Simulation summary

Within DD-RSH-CAM, silicon replacing zirconium (Si_{Zr}) in HfO4Zr (P-1, no. 2) (alloy with an ordered atomic arrangement) (remark: this charge state isn't settled) is found to have a d_min(Si–O), q = +4 of 1.67 Å and an off-center displacement of Si (charge state +4) of 0.58 Å.